Calculated properties

optB86b-vdW run on HfZr₂O₆ in P-3m1, at p = 8 GPa finished: hole mass (harmonic mean over directions) = 0.716 m_e
GGA-PBEsol run on ScY₂AlO₆ in R3 (remark: doubtful) finished: hole mass (harmonic mean over directions) = 1.808 m_e
GGA-PBEsol run on Al4P2AsSb in Pmm2 finished: hole mass (harmonic mean over directions) = 0.365 m_e
GGA-PBEsol run on ordered In₀.₅Ga₀.₅P in Cm, at p = 0.5 GPa finished: hole mass (harmonic mean over directions) = 0.173 m_e
mBJ run on Ge₂ZrSnO₆ in Fm-3m (remark: doubtful) finished: hole mass (harmonic mean over directions) = 1.582 m_e
PBE+D3(BJ) run on ordered MoS₁.₅Se₀.₅ in P-3m1, ε_biax = +1% in the (0001) plane finished: hole mass (harmonic mean over directions) = 0.781 m_e, energy relative to the unstrained cell = 2.636 meV/atom, mean in-plane stress, positive in tension = 2.545 GPa
GGA-PBEsol run on ordered Cd₀.₅Zn₀.₅Br₂, 2D slab (remark: doubtful) finished: hole mass (harmonic mean over directions) = 0.957 m_e
r²SCAN run on Ba₃ZrTi₂O₉ in Pmm2, +1% uniaxial deformation along [001] (remark: doubtful) finished: hole mass (harmonic mean over directions) = 1.371 m_e